Calculated properties

compound; space group; system; theory; remark; result
Mo3 Ti4; C2/m; -; DFT (r2SCAN); -; "shortest center-to-vertex distance in the Mo coordination polyhedron 2.644 angstrom; longest Mo bond length in the first coordination shell 2.761 angstrom"
Mo1 O6 W1; P4mm; -3% biaxial strain in the (001) plane, other dimensions held; DFT (r2SCAN); doubtful: two programs disagree under PBEsol; shortest center-to-vertex distance in the Mo coordination polyhedron 1.701 angstrom
Mo2 S6 Ti1; Cm; -; r2SCAN+D3(BJ); -; "shortest center-to-vertex distance in the Mo coordination polyhedron 2.375 angstrom; longest Mo bond length in the first coordination shell 2.436 angstrom"
Mo3 Se5 Te3 Ti1; Cm; -; r2SCAN+D3(BJ); -; "shortest center-to-vertex distance in the Mo coordination polyhedron 2.522 angstrom; longest Mo bond length in the first coordination shell 2.784 angstrom"
MoNbAs3; C2/m; -; DFT (r2SCAN); -; "shortest center-to-vertex distance in the Mo coordination polyhedron 2.508 angstrom; longest Mo bond length in the first coordination shell 2.629 angstrom"